First-principles data

MgMnCr4Se8 (F-43m) by LDA+U → calculated largest gap near E<sub>F</sub> 0.395 eV, calculated electronic gap between occupied and empty levels 0.395 eV
K<sub>3</sub>CrO<sub>8</sub> (I-42m), neutral K vacancy (V<sub>K</sub>) (8-fold site), 24-atom supercell by M06-SX → calculated largest gap near E<sub>F</sub> 2.905 eV, calculated electronic gap between occupied and empty levels 0.284 eV, total spin moment per cell 1 μB, highest spin moment of any atom 1.792 μB
Ag<sub>3</sub>HfF<sub>7</sub> (Cm) by DD-r2SCANH → calculated largest gap near E<sub>F</sub> 5.354 eV, calculated electronic gap between occupied and empty levels 5.354 eV
pyrochlore lanthanum zirconate by LDA → calculated largest gap near E<sub>F</sub> 3.977 eV, calculated electronic gap between occupied and empty levels 3.977 eV
BaYF<sub>5</sub> (P4/mmm) by HSE06 → calculated largest gap near E<sub>F</sub> 8.851 eV, calculated electronic gap between occupied and empty levels 8.851 eV
In<sub>3</sub>Ga<sub>5</sub>P<sub>2</sub>As<sub>6</sub> (C2), neutral Ga-on-In antisite defect (Ga<sub>In</sub>) (next to 3 As and 1 P), 32-atom supercell by HSE06 → calculated largest gap near E<sub>F</sub> 0.872 eV, calculated electronic gap between occupied and empty levels 0.872 eV
Cs<sub>2</sub>LiCrI<sub>6</sub> (P-3m1), neutral O interstitial (O<sub>i</sub>), 30-atom supercell by PBEsol → calculated largest gap near E<sub>F</sub> 0.804 eV, calculated electronic gap between occupied and empty levels 0.804 eV
Ge<sub>3</sub>Zr<sub>2</sub>TiO<sub>9</sub> (P3), substitutional Sn on the Ge site (Sn<sub>Ge</sub>) (site 2 of 3), 1 of 9 replaced by HSE06 → calculated largest gap near E<sub>F</sub> 3.680 eV, calculated electronic gap between occupied and empty levels 3.680 eV